formula  symmetry  case  theory  remark  isotropic hyperfine coupling constant a_iso for ¹¹⁵In [MHz]  axial component of the ¹¹⁵In hyperfine tensor, (A∥ − a_iso)/2 [MHz]
IGZO  P2/m  Fe incorporated on the Ga sublattice, Ga and Zn ordered in rows, charge 0, spin 5/2, about Cs symmetry, nucleus: In with 6 O at 2.15 to 2.21 Å, 3.62 Å from the atom with the most spin, mean of 2 alike  PBEsol on HSE06 geometries  the isotropic part lacks core polarization  7.89  0.86